First-principles data

According to r²SCAN+rVV10//rev-vdW-DF2, the reaction Ru(EtCp)(dmpd)* → Ru(CH3C(CH)CHC(CH2)CH3)(EtCp)* + H* on Ru(10-15) precovered with 5.9 CO per nm² (1.69 nm² cell, dmpd: 2,4-dimethylpentadienyl) (remark: the same calculation in rev-vdW-DF2 missed its lab check on clean surfaces' barriers; the barrier may be too high, as the path starts above the reactants' lowest state) has a transition-state energy relative to the adsorbed reactant of 0.45 eV and an E_TS(covered) − E_TS(clean), both relative to the gas phase of 0.46 eV.

At the optB88-vdW//rev-vdW-DF2 level, formation of cyclo[C(CH2)CHCHCHCH]* and O* from cyclo[C(CH2O)CHCHCHCH]* on the Ir(100) facet (remark: the same calculation in rev-vdW-DF2 missed its lab check; the barrier may be too low, as DFT didn't follow the whole path) shows a transition-state energy relative to the adsorbed reactant of 0.78 eV.

At the r²SCAN+rVV10//rev-vdW-DF2 level, the elementary step N2H4* → 2 NH2* on an Rh(111) slab with 1.9 EtCp/nm² precoverage (1.57 nm² cell) (remark: the same calculation in rev-vdW-DF2 missed its lab check on clean surfaces' barriers; the slab's lower magnetic state isn't used) shows a transition-state energy relative to the adsorbed reactant of 0.44 eV and an E_a,rev (from separately adsorbed products) of 1.90 eV.

At the optB88-vdW//rev-vdW-DF2 level, the reaction MoO2(acac)2* → MoO2(acac)* + acac* on Mo(110) precovered with 4.6 NH per nm² (1.75 nm² cell, acac: acetylacetonate) (remark: the same calculation in rev-vdW-DF2 missed its lab check on clean surfaces' barriers; only an estimate, as no saddle converged) shows a transition-state energy relative to the adsorbed reactant of 1.73 eV, a transition-state level on the energy profile, with the gas-phase reactant as zero of -3.77 eV and an E_TS(covered) − E_TS(clean), both relative to the gas phase of 2.15 eV.